crystal  symmetry  theory  remark  ΔE_mix vs. P-3m1 K₂SO₃ and P-3m1 K₂SeO₃ [meV atom⁻¹]
K₄SeSO₆  P3m1, #156  PBEsol  doubtful: the cell and its end members may not have kept one structure  1.380